Formula; Symmetry; System; Functional; Result
SiGe; F-43m; recoiling Si atom, bonded to 4 Ge, 144-atom cell at 0 K, kicked about 3° off [100], 53° from pointing at a bonded neighbour, on a line that passes 1.8 Å from the Ge atom 4.2 Å ahead, one trajectory after a recoil of 18.8 eV; r²SCAN molecular dynamics; "excess potential energy over the defect-free crystal at t = 36.44 fs 10.08 eV; excess potential energy over the defect-free crystal at t = 55.5 fs 11.61 eV; excess potential energy over the defect-free crystal at t = 82.8 fs 12.83 eV; excess potential energy over the defect-free crystal at t = 122.29 fs 15.38 eV; excess potential energy over the defect-free crystal at t = 187.2 fs 13.87 eV; excess potential energy over the defect-free crystal at t = 277.9 fs 13.71 eV"
Si3N4; -; Si primary knock-on atom (PKA), β-Si3N4 structure, PKA coordinated by 4 N, 182-atom supercell, 0 K, recoil direction [0.23 0.03 -0.26 1], 60° from the direction to a bonded neighbor, impact parameter 1.2 Å with the N atom 3.4 Å ahead, single trajectory at a PKA energy of 35.7 eV; r²SCAN molecular dynamics; "excess potential energy over the defect-free crystal at t = 38.14 fs 26.58 eV; excess potential energy over the defect-free crystal at t = 55.08 fs 27.49 eV; excess potential energy over the defect-free crystal at t = 83.48 fs 26.45 eV; excess potential energy over the defect-free crystal at t = 124.28 fs 25.46 eV; excess potential energy over the defect-free crystal at t = 186.68 fs 22.24 eV; excess potential energy over the defect-free crystal at t = 275.79 fs 21.59 eV"